Computed values

vanadium sulfide (V4S7) (#11), element: S; r2SCAN, with a core hole; average S 2p3/2 core-electron binding energy (CEBE) in the core-hole approach: 160.95 eV; ΔEB of S 2p3/2 (max − min over sites): 0.49 eV